Computed values

Compound & Case & Theory & Remark & Result \\
\hline
α-cristobalite SiO$_{2}$(101) terminated by 4.9 non-geminal single silanol groups per nm² & reaction O-HfCl2(OH)* + H2O → O-HfCl(OH)2* + HCl (co-reactant's ligand exchange; following O-H* + HfCl4 → O-HfCl3* + HCl and then O-HfCl3* + H2O → O-HfCl2(OH)* + HCl; the grafted Hf is bonded to one O and one OH of the surface), 1.63 nm² surface cell & transition-state theory on r2SCAN+rVV10 & this method missed its lab check on barriers; the products lie above the transition state & log10 of the rate constant in s⁻¹ from the adsorbed state at 400 °C 7.4 \\
clean Si$_{0.5}$Ge$_{0.5}$(001)-(2×1) strained to Si (−2.0%) & reaction SiH4(g) → SiH3* + H* (dissociative adsorption) at the two atoms of one dimer (bare Si and bare Si), 2.36 nm² surface cell & transition-state theory on HSE06-D3(BJ)//r2SCAN+rVV10 & r2SCAN+rVV10 missed its lab check on barriers; one random arrangement of the alloy & log10 of the rate constant in s⁻¹ from the adsorbed state at 800 °C 10.1; log10 of the rate constant in s⁻¹ from the adsorbed state at 1000 °C 10.5 \\
Si(111) terminated with one H per outermost Si atom & etch step (*Si)SiCl3 → *SiCl + SiCl2(g) (SiCl2 leaving), 1.15 nm² surface cell & transition-state theory on rev-vdW-DF2//r2SCAN+rVV10 & r2SCAN+rVV10 missed its lab check on barriers & log10 of the first-order rate constant k (s⁻¹) for crossing the barrier at 25 °C -14.9; log10 of the first-order rate constant k (s⁻¹) for crossing the barrier at 250 °C -2.8; log10 of the first-order rate constant k (s⁻¹) for crossing the barrier at 600 °C 3.6 \\
otherwise clean Ge(111)-2×2 with adatoms & reaction Cl* + H* → HCl(g) (recombinative desorption) at an adatom and the nearest rest atom (Ge-Cl and Ge-H), 1.66 nm² cell & transition-state theory on RPBE//r2SCAN+rVV10 & r2SCAN+rVV10 missed its lab check on barriers; the products lie above the transition state & base-10 logarithm of the barrier-crossing rate constant in s⁻¹ at 300 °C 3.6; base-10 logarithm of the barrier-crossing rate constant in s⁻¹ at 400 °C 5.1; base-10 logarithm of the barrier-crossing rate constant in s⁻¹ at 500 °C 6.2 \\
(0001) surface of β-Si$_{3}$N$_{4}$ terminated by NH$_{2}$ (6.0 nm⁻²) and NH (6.0 nm⁻²) & etch step (*N)2SiF2 + HF(g) + MeOH(g) → (*N)SiF3 + *NH + CH3OH(g) (HF breaking the Si-N back bond, with MeOH as the proton's relay; once the site has reacted with 1 HF; the site also has a dative bond to *NH2), 1.50 nm² surface cell & transition-state theory on r2SCAN+rVV10 & this method missed its lab check on barriers; a lower adsorbed state, with the proton already passed, may exist; a lower path may exist & log10 of the rate constant in s⁻¹ for reaction from the adsorbed state at 25 °C -7.3; log10 of the rate constant in s⁻¹ for reaction from the adsorbed state at 250 °C 0.8; log10 of the rate constant in s⁻¹ for reaction from the adsorbed state at 600 °C 5.1 \\